Calculated properties

Within r2SCAN, a complex of a Ga-on-Sb antisite and H in an interstitial position (Ga_Sb–H_i) in gallium antimonide (GaSb) (charge -1, Cs but nearly C3v symmetry, atom: the defect's H, with 2 Ga as neighbours) is found to have an angle between two H–Ga bonds at the central hydrogen atom of 177 °.